DFT results

formula & space group & case & theory & remark & result \\
\hline
Mg₂Eu & - & film, in (101̄0) orientation,, film thickness ~11 Å & HSE06 & - & density of states N(E) averaged over approximately EF ± 0.2 eV 0.614 states/eV per atom; degree of spin polarisation around EF 11.63 %; maximum local spin moment 7.193 Bohr magnetons \\
tetragonal antiperovskite Li₂HOCl & - & 2D sheet, 1-layer & rVV10 & doubtful & EA 4.88 eV \\
1T-HfSe₂ & - & - & rev-vdW-DF2 & - & electron effective mass m* 0.42 m₀ \\
FeB-type YCu & Pnma & - & optB88-vdW & - & density of states N(E) averaged over approximately EF ± 0.4 eV 0.797 states/eV per atom \\
Hf₈Al & I4/mmm & - & OFR2 & - & computed energy band gap 0.00 eV \\
CsSrSbBr₆ & P312 & - & PBEsol & - & G_VRH 3.28 GPa; VRH Young's modulus 8.86 GPa; C11 18.96 GPa; C12 12.46 GPa; C13 7.54 GPa \\
Mg₅HfAu₆ & P1̄ & neutral magnesium vacancy (V_Mg) (site 3 of 3), supercell size: 24 atoms & r2SCAN & - & density of states N(E) averaged over approximately EF ± 0.4 eV 0.368 states/eV per atom \\
Hf2AgZn2 & P4/mbm & neutral N interstitial, 30-atom cell, from the pure elements & r²SCAN+SOC & doubtful: it includes the strain energy of another functional's geometry & formation enthalpy -2.03 eV \\
Pt₃Sn & P6₃/mmc & (0001)-oriented surface, slab thickness = 4.6 Å & TASK & - & work function φ 4.86 eV \\
Ca2AgIn5 & I4/mmm & neutral In-on-Ag antisite, 32-atom cell & r2SCAN & - & average outward displacement of the defect's nearest neighbors 0.059 Å; maximum displacement of a host atom from its unrelaxed position 0.095 Å \\
Ca₂AuZn₃ & Cm & - & PBEsol & - & density of states N(E) averaged over approximately EF ± 0.4 eV 0.541 states/eV per atom \\
Ba₂AuP & R3m & (112̄0)-oriented surface, slab thickness = 11.4 Å & PBEsol & - & surface energy σ 0.40 J m-2 \\
Cu₃SbTe₃S & Cm & - & PET-OMat-S (machine-learned potential) & - & E_mix (ref. Cu₃SbS₄ and Cu₃SbTe₄, both I4̄2m) 10.44 meV atom⁻¹ \\
Zr2BTe & P63/mmc & - & PBEsol & - & bulk modulus B0 128 GPa \\
InSnBi & P3m1 & - & r2SCAN & - & density of states N(E) averaged over approximately EF ± 0.2 eV 0.517 states/eV per atom; average Fermi velocity 11.20 10⁵ m/s \\
Ba₄TeI₄ & C2/m & (010)-oriented surface, slab thickness = 9.7 Å & HSEsol & doubtful: it includes the strain energy of another functional's geometry & surface energy σ 0.37 J m-2 \\
Pd₃Ag₂S & P4₁32 & neutral palladium-on-sulfur antisite defect (Pd_S), supercell size: 24 atoms & PBEsol & - & density of states N(E) averaged over approximately EF ± 0.4 eV 0.421 states/eV per atom \\
Cs₂MnSnTe₄ & Fddd & (001)-oriented surface, slab thickness = 12.7 Å & r2SCAN & - & computed energy band gap 1.11 eV \\
TiHf2NbO8 & Cmm2 & neutral Nb-on-Hf antisite (site 1 of 2), 24-atom cell, from the pure elements & r2SCAN & doubtful & formation enthalpy 2.81 eV \\
KClF₂ & R3̄m & selenium on the chlorine site (Se_Cl), 1 in every 8 substituted & HSE06 & - & cell spin magnetic moment 1 Bohr magnetons; maximum local spin moment 0.544 Bohr magnetons \\
SrLa₂S₂F₄ & I4/mmm & hafnium on the lanthanum site (Hf_La), 1 in every 10 substituted & HSE06 & - & ΔE_sub 3.61 eV \\
MgCu₂SiSe₃Te & Cm & (010)-oriented surface, slab thickness = 12.2 Å & PBEsol+U & - & ionization potential (IP) 5.63 eV \\
Cu3SbTe4 & Pmn21 & (010) surface, 14.6 Å film & r²SCAN+D3(BJ)-ATM & - & density of states N(E) averaged over approximately EF ± 0.2 eV 0.507 states/eV per atom \\
Ba₂Nb₅O₉ & P4/mmm & hafnium on the barium site (Hf_Ba), 1 in every 4 substituted & PBEsol & - & ΔE_sub 4.94 eV \\
La₂Pt₃PdSn₂ & P3m1 & - & MACE-MPA-0 (machine-learned potential) & - & C44 37.96 GPa; Poisson's ratio νH in the Hill approximation 0.311; longitudinal wave speed cL in a polycrystal 3.606 km s⁻¹; vt (polycrystal) 1.888 km s⁻¹; θD^el 221.4 K \\
K₂TeBr₄I₂ & I4/m & neutral iodine-on-tellurium antisite defect (I_Te), 36-atom cell, chemical potentials of the pure elements & PBEsol & - & formation enthalpy 2.21 eV \\
Pt₃In₂Sb & Cmcm & - & PET-MAD-S 1.6 (machine-learned potential) & - & atomic volume 20.4 Å3/atom \\
Ge₂Bi₃SbTe₈ & Pm & - & HSE06 & - & computed energy band gap 0.90 eV \\
Bi₂SSe₂ & - & neutral selenium vacancy (V_Se) (6-fold site) in a sheet, supercell size: 35 atoms & HISS & doubtful & ionization potential (IP) 6.20 eV \\
Y₂Ir₂O₇ & Fd3̄m & indium on the iridium site (In_Ir), 1 in every 8 substituted & vdW-DF3-opt1 & doubtful: it includes the strain energy of another functional's geometry & ΔE_sub -1.35 eV \\
LiTlCl4 & C2/m & sheet, 3 layers & TASK & - & ionization potential (IP) 8.66 eV \\
WMo₂S₅Te & P3m1 & neutral tungsten-on-molybdenum antisite defect (W_Mo) (next to 3 S and 3 Te), supercell size: 36 atoms & r²SCANh & - & computed largest Eg near the Fermi energy 0.330 eV; computed energy gap between occupied and unoccupied states 0.330 eV \\